Computed values

We ran HSE06 hybrid DFT on In2Te3 in Cc and found that its theoretical Eg^dir is 1.21 eV. When In2Te3 (F-43m) is measured, the smallest direct gap is 1.14 eV (298 K).

When orthorhombic Ru₂La₃Ge₃ in Cmcm is calculated with r2SCAN meta-GGA, the transport spin polarisation Pt (negative for minority spin) is 0.0 %, the smallest unscreened plasma frequency for any polarisation direction is 1.21 eV, the largest principal plasma frequency is 2.43 eV, the product of bulk resistivity and electron mean free path is 33.4 10⁻¹⁶ Ω m², the ρλ figure of merit along the optimum axis is 22.2 10⁻¹⁶ Ω m² and the ρλ figure of merit along the least favorable axis is 59.8 10⁻¹⁶ Ω m².